Crystal	Space group	System	Functional	ρ(300 K) [μΩ cm]
TiMoNi	Fmmm	-	DFT (PBEsol)	48
Hf3NbC2N2	P-6m2	on the lattice of Hf3ZrC2N2	DFT (PBEsol)	31
Sr2Ca	R-3m	-	DFT (r2SCAN)	18
Pd2PtAl	P4/mmm	-	DFT (PBEsol)	6